First-principles data

1. O-deficient site (V_O) with added N close to the a-HfO2/a-In2O3 interface, 1.0 Å into the a-HfO2 from interface 1: TASK (remark: one site in one model; the defect moves or rebonds away from this site; includes a wider rearrangement of the stack; the same calculation in HSE06 missed its lab check) E(+5/+4) − EV, with EV of amorphous In2O3 0.73 eV, E(+4/+2) − EV, with EV of amorphous In2O3 1.30 eV